First-principles data

## protactinium(V) oxybromide in C2/m, electron transport
r2SCAN+SOC results
remark: The electrons are so heavy that they may hop rather than move in bands, which the calculation assumes
Seebeck coefficient at 300 K (doping 1e+18 per cm³): -811 μV/K
Seebeck coefficient at 300 K (doping 1e+19 per cm³): -612 μV/K
Seebeck coefficient at 300 K (doping 1e+20 per cm³): -413 μV/K
Seebeck coefficient at 300 K (doping 1e+21 per cm³): -205 μV/K

## TaIrSi in Pnma, electrons
HSE06+SOC results
Seebeck coefficient at 300 K (doping 1e+18 per cm³): -3 μV/K
Seebeck coefficient at 300 K (doping 1e+19 per cm³): -3 μV/K
Seebeck coefficient at 300 K (doping 1e+20 per cm³): -3 μV/K
Seebeck coefficient at 300 K (doping 1e+21 per cm³): -6 μV/K

## GaGeAsSe in P3m1, p-type carriers
r2SCAN+SOC results
remark: The undoped crystal's own electrons and holes change the coefficient by 10 μV/K or more up to 10¹⁸ per cm³ at 900 K, and the second set's often at heavier doping and lower temperature too. Those values hang on the gap, and on giving electrons and holes the same relaxation time. r2SCAN usually makes a gap too narrow. HSE06 gives these bands a gap of 1.10 eV
Seebeck coefficient at 300 K (doping 1e+18 per cm³): 394 μV/K
Seebeck coefficient at 300 K (doping 1e+19 per cm³): 206 μV/K
Seebeck coefficient at 300 K (doping 1e+20 per cm³): 68 μV/K

## In3Ru in P4_2/mnm, electron transport
r2SCAN+SOC results
remark: The undoped crystal's own electrons and holes change the coefficient by 10 μV/K or more up to 10¹⁹ per cm³ at 600 K and up to 10²⁰ at 900 K, and the second set's often at heavier doping and lower temperature too. Those values, of which some even have their sign reversed, hang on the gap, and on giving electrons and holes the same relaxation time. HSE06 gives these bands a gap of 0.56 eV
Seebeck coefficient at 300 K (doping 1e+18 per cm³): -588 μV/K
Seebeck coefficient at 300 K (doping 1e+19 per cm³): -396 μV/K
Seebeck coefficient at 300 K (doping 1e+20 per cm³): -224 μV/K
Seebeck coefficient at 300 K (doping 1e+21 per cm³): -112 μV/K

## NiFeTi2Sb2 in R3m, p-type carriers
r2SCAN+SOC results
remark: The undoped crystal's own electrons and holes change the coefficient by 10 μV/K or more up to 10¹⁹ per cm³ at 900 K, and the second set's often at heavier doping and lower temperature too. Those values hang on the gap, and on giving electrons and holes the same relaxation time. HSE06 gives these bands a gap of 1.50 eV
Seebeck coefficient at 300 K (doping 1e+18 per cm³): 627 μV/K
Seebeck coefficient at 300 K (doping 1e+19 per cm³): 430 μV/K
Seebeck coefficient at 300 K (doping 1e+20 per cm³): 239 μV/K
Seebeck coefficient at 300 K (doping 1e+21 per cm³): 99 μV/K

## Mg2Ca2GeSi in P4mm, electron transport
r2SCAN+SOC results
remark: The undoped crystal's own electrons and holes change the coefficient by 10 μV/K or more up to 10¹⁸ per cm³ at 300 K, up to 10¹⁹ at 600 K and up to 10²⁰ at 900 K, and the second set's often at heavier doping and lower temperature too. Those values, of which some even have their sign reversed, hang on the gap, and on giving electrons and holes the same relaxation time. r2SCAN usually makes a gap too narrow. HSE06 gives these bands a gap of 0.45 eV
Seebeck coefficient at 300 K (doping 1e+18 per cm³): -458 μV/K
Seebeck coefficient at 300 K (doping 1e+19 per cm³): -302 μV/K
Seebeck coefficient at 300 K (doping 1e+20 per cm³): -147 μV/K
Seebeck coefficient at 300 K (doping 1e+21 per cm³): -49 μV/K

## Cs2UO2Br4 in P21/c, electrons
HSE06+SOC results
remark: The electrons are so heavy that they may hop rather than move in bands, which the calculation assumes
Seebeck coefficient at 300 K (doping 1e+18 per cm³): -755 μV/K
Seebeck coefficient at 300 K (doping 1e+19 per cm³): -557 μV/K
Seebeck coefficient at 300 K (doping 1e+20 per cm³): -357 μV/K
Seebeck coefficient at 300 K (doping 1e+21 per cm³): -148 μV/K

## BaTe2 in Pnma, electrons
r2SCAN+SOC results
remark: The undoped crystal's own electrons and holes change the coefficient by 10 μV/K or more up to 10¹⁸ per cm³ at 600 K and up to 10¹⁹ at 900 K, and the second set's often at heavier doping and lower temperature too. Those values hang on the gap, and on giving electrons and holes the same relaxation time. r2SCAN usually makes a gap too narrow. HSE06 gives these bands a gap of 0.76 eV
Seebeck coefficient at 300 K (doping 1e+18 per cm³): -518 μV/K
Seebeck coefficient at 300 K (doping 1e+19 per cm³): -322 μV/K
Seebeck coefficient at 300 K (doping 1e+20 per cm³): -135 μV/K
Seebeck coefficient at 300 K (doping 1e+21 per cm³): -29 μV/K

## Sc6TeO12 in R-3, electron transport
r2SCAN+SOC results
Seebeck coefficient at 300 K (doping 1e+18 per cm³): -628 μV/K
Seebeck coefficient at 300 K (doping 1e+19 per cm³): -430 μV/K
Seebeck coefficient at 300 K (doping 1e+20 per cm³): -239 μV/K
Seebeck coefficient at 300 K (doping 1e+21 per cm³): -91 μV/K

## three-layer Aurivillius Ti3Bi2La2O12, p-type carriers
r2SCAN+SOC results
Seebeck coefficient at 300 K (doping 1e+18 per cm³): 653 μV/K
Seebeck coefficient at 300 K (doping 1e+19 per cm³): 456 μV/K
Seebeck coefficient at 300 K (doping 1e+20 per cm³): 276 μV/K
Seebeck coefficient at 300 K (doping 1e+21 per cm³): 155 μV/K

## Bi2Sn2Se5 in P-3m1, electrons
r2SCAN+SOC results
remark: The undoped crystal's own electrons and holes change the coefficient by 10 μV/K or more up to 10¹⁹ per cm³ at 300 K, up to 10²⁰ at 600 K and up to 10²⁰ at 900 K, and the second set's often at heavier doping and lower temperature too. Those values, of which some even have their sign reversed, hang on the gap, and on giving electrons and holes the same relaxation time. r2SCAN usually makes a gap too narrow. HSE06 gives these bands a gap of 0.14 eV
Seebeck coefficient at 300 K (doping 1e+18 per cm³): 77 μV/K
Seebeck coefficient at 300 K (doping 1e+19 per cm³): -64 μV/K
Seebeck coefficient at 300 K (doping 1e+20 per cm³): -76 μV/K

## AlGaCaSe4 in P4/nbm, electron transport
r2SCAN+SOC results
Seebeck coefficient at 300 K (doping 1e+18 per cm³): -386 μV/K
Seebeck coefficient at 300 K (doping 1e+19 per cm³): -206 μV/K
Seebeck coefficient at 300 K (doping 1e+20 per cm³): -106 μV/K
Seebeck coefficient at 300 K (doping 1e+21 per cm³): -50 μV/K